When a (010)-oriented surface of Zn₂HgTe₃ (Cc) is calculated with the study of adsorption in HSE06+D4 (starting from r2SCAN's structures), the energy of adsorption of hydrogen from D4-corrected HSE06 is 1.37 eV.
We ran the study of adsorption in HSE06+D4 (starting from r2SCAN's structures) on a (001)-oriented surface of GaHf₂Sb₃ (P4̄m2) and found that its energy of adsorption of hydrogen from D4-corrected HSE06 is -0.08 eV.
We ran the study of adsorption in HSE06+D4 (starting from r2SCAN's structures) on a (110)-oriented surface of D03 AlCu₃ and found that its energy of adsorption of hydrogen from D4-corrected HSE06 is -0.22 eV.
When a (0001)-oriented surface of Sc₆TeO₁₂ (R3̄) is calculated with the study of adsorption in HSE06+D4 (starting from r2SCAN's structures), the energy of adsorption of hydrogen from D4-corrected HSE06 is 0.324 eV.
We ran the study of adsorption in HSE06+D4 (starting from r2SCAN's structures) on a (110)-oriented surface of zinc-blende ZnS (F4̄3m) (slab: large) and found that its energy of adsorption of hydrogen from D4-corrected HSE06 is 1.81 eV.
We ran the study of adsorption in HSE06+D4 (starting from r2SCAN's structures) on a (130)-oriented surface of Hf₄BN₂ (Cmcm) and found that its energy of adsorption of hydrogen from D4-corrected HSE06 is -1.63 eV.
We ran the study of adsorption in HSE06+D4 (starting from r2SCAN's structures) on a (112)-oriented surface of D022-Ga₃Ti (I4/mmm) (slab: large) and found that its energy of adsorption of hydrogen from D4-corrected HSE06 is -0.33 eV.
When a (112̄1)-oriented surface of C40 tantalum disilicide is calculated with the study of adsorption in HSE06+D4 (starting from r2SCAN's structures), the energy of adsorption of hydrogen from D4-corrected HSE06 is -0.36 eV.
We ran the study of adsorption in HSE06+D4 (starting from r2SCAN+rVV10's structures) on a (101)-oriented surface of CuPS₃ (P4₂/mnm) and found that its energy of adsorption of hydrogen from D4-corrected HSE06 is 0.90 eV.
We ran the study of adsorption in HSE06+D4 (starting from r2SCAN's structures) on a (111)-oriented surface of IrNiSi (F4̄3m) and found that its energy of adsorption of hydrogen from D4-corrected HSE06 is -0.66 eV, its ΔE_ads(CO) at the HSE06-D4 level is -2.04 eV and its HSE06+D4 adsorption energy difference ΔE_H* − ΔE_CO* is 1.38 eV.
When a (100)-oriented surface of La₂BaTe₄ (I4̄2d) is calculated with the study of adsorption in HSE06+D4 (starting from r2SCAN+rVV10's structures) (remark: at this coverage), the energy of adsorption of hydrogen from D4-corrected HSE06 is 0.93 eV.
We ran the study of adsorption in HSE06+D4 (starting from r2SCAN's structures) on a (0001)-oriented surface of AlSiTe (R3̄m) (remark: at this coverage) and found that its energy of adsorption of hydrogen from D4-corrected HSE06 is 1.43 eV.
We ran the study of adsorption in HSE06+D4 (starting from r2SCAN+rVV10's structures) on a (010)-oriented surface of AlCdSbTe (Pmn2₁) (slab: large) (remark: at this coverage) and found that its energy of adsorption of hydrogen from D4-corrected HSE06 is 1.65 eV.
We ran the study of adsorption in HSE06+D4 (starting from r2SCAN's structures) on a (120)-oriented surface of Sn₂Pd₁₃ (P1̄) and found that its energy of adsorption of hydrogen from D4-corrected HSE06 is -0.94 eV, its ΔE_ads(CO) at the HSE06-D4 level is -2.36 eV and its HSE06+D4 adsorption energy difference ΔE_H* − ΔE_CO* is 1.42 eV.
When a (0001)-oriented surface of CoBaO₂ (P3₁21) is calculated with the study of adsorption in HSE06+D4 (starting from r2SCAN's structures), the energy of adsorption of hydrogen from D4-corrected HSE06 is -0.36 eV.
When a (110)-oriented surface of Al₂GeTe (I4̄2d) is calculated with the study of adsorption in HSE06+D4 (starting from r2SCAN+rVV10's structures), the energy of adsorption of hydrogen from D4-corrected HSE06 is -0.09 eV.
When a (011̄2)-oriented surface of α-ferric oxide (R3̄c) is calculated with the study of adsorption in HSE06+D4 (starting from r2SCAN's structures), the energy of adsorption of hydrogen from D4-corrected HSE06 is -0.75 eV.
We ran the study of adsorption in HSE06+D4 (starting from r2SCAN's structures) on a (110)-oriented surface of Al₂GeS (I4̄2d) and found that its energy of adsorption of hydrogen from D4-corrected HSE06 is -0.13 eV.
When a (100)-oriented surface of BeTa₂B (P2₁/m) is calculated with the study of adsorption in HSE06+D4 (starting from r2SCAN's structures), the energy of adsorption of hydrogen from D4-corrected HSE06 is -1.43 eV.
When a (100)-oriented surface of rutile germanium dioxide (P4₂/mnm) is calculated with the study of adsorption in HSE06+D4 (starting from r2SCAN's structures) (remark: at this coverage), the energy of adsorption of hydrogen from D4-corrected HSE06 is 0.668 eV.
We ran the study of adsorption in HSE06+D4 (starting from r2SCAN's structures) on the (110) surface of half-Heusler MgNiSb (F-43m) and found that its energy of adsorption of hydrogen from D4-corrected HSE06 is -0.55 eV.
We ran the study of adsorption in HSE06+D4 (starting from r2SCAN's structures) on a (101̄0)-oriented surface of InTi₂N MAX phase and found that its energy of adsorption of hydrogen from D4-corrected HSE06 is -0.67 eV, its ΔE_ads(OH) at the HSE06-D4 level is -1.50 eV and its HSE06+D4 adsorption energy difference ΔE_H* − ΔE_OH* is 0.84 eV.
We ran the study of adsorption in HSE06+D4 (starting from r2SCAN's structures) on a (130)-oriented surface of Zr₃SiO (Cmcm) and found that its energy of adsorption of hydrogen from D4-corrected HSE06 is -1.50 eV.
When a (010)-oriented surface of SnGeSe₂ (Pmc2₁) is calculated with the study of adsorption in HSE06+D4 (starting from r2SCAN+rVV10's structures), the energy of adsorption of hydrogen from D4-corrected HSE06 is 0.97 eV.